DFT results

| Formula | Symmetry | Case | Method | Result |
|---|---|---|---|---|
| cubic MgLa$_{4}$P$_{4}$O | P$\bar{4}$3m, No. 215 | - | PBEsol | formation energy -1.6 eV per atom |
| orthorhombic K$_{2}$InNiP$_{2}$ | Cmce, No. 64 | - | PBE | computed band gap on the k-point mesh, which may exceed the true gap (0 if below 0.1 eV) 0.00 eV |
| rhombohedral ScInAl$_{2}$O$_{6}$ | R3, No. 146 | -3% biaxial strain in the (0001) plane, other dimensions held | PBEsol | effective mass of electrons 0.45 mₑ |
| cubic GaAlSb$_{2}$ | F$\bar{4}$3m, No. 216 | - | PBE | mean atomic volume 30 A^3/atom |